Calculated properties

Task: estimate the r²SCAN result for B1 RbCl.
Answer: Tm 894.8 K
In the lab, RbCl (Fm-3m) shows a melting point of 715 °C.